DFT results

Crystal  Symmetry  Case  Method  Remark  Result
(101) Sm2Ir3Ge5 surface  Ibam  -  DFT (r2SCAN)  -  WF 4.23 eV
(001) KCu4S3 surface  P4/mmm  -  DFT (r2SCAN)  -  WF 1.69 eV
Fe(C4H8O2)Cl2·2H2O  P21/c  -  r2SCAN+rVV10  -  bulk modulus 18 GPa
YGa3S6  R-3  -  hybrid DFT (HSE06)  -  calculated band-gap energy 2.23 eV
(10-13) Sn3Te2S surface  P-3m1  -  r2SCAN+rVV10  perhaps lowered by a distortion  surface energy γ 0.31 J/m²
half-Heusler HfIrBi  F-43m  pair: Bi Hf  a learned potential, in random cells that it relaxed and DFT didn't  -  ordering energy from a machine-learning potential, with cells relaxed by the potential rather than by DFT 226 meV per atom
Nb2Cr2C3  C2/m  -  isotropic Eliashberg theory in PBEsol  -  superconducting T_c within the isotropic approximation to Eliashberg theory 0.8 K
BeZnGe2As4  I-4  -  DFT (r2SCAN)  -  ion-clamped dielectric constant (r²SCAN) 12.21